| compound | system | method | remark | log10 of the uptake selectivity for Cu(111) over SiOCH (ratio of rates) at 150 °C | log10 of the uptake selectivity for Cu(111) over SiOCH (ratio of rates) at 250 °C | log10 of the uptake selectivity for Cu(111) over SiOCH (ratio of rates) at 350 °C |
|---|---|---|---|---|---|---|
| bare Cu(111) versus methylated amorphous SiO2 (a model of SiOCH), with 2.8 Si-CH3 and 1.4 OH per nm² | initial uptake of bis(cyclopentadienyl)ruthenium after the inhibitor acetylacetone (enol) (100 Pa; a layer with a one-molecule gap in each cell wherever it stays), 10 Pa precursor partial pressure | transition-state theory on r2SCAN+rVV10 (no better than guessing on published processes) | this method missed its lab check on sticking probabilities; first steps on ideal surfaces, not a film's selectivity; one patch of a glass that a learned potential made; the slab may have a lower form; this approach missed its lab check on selectivity; uptake on Cu(111) is rough; uptake on SiOCH may be too low | 16.9 | 12.9 | 10.2 |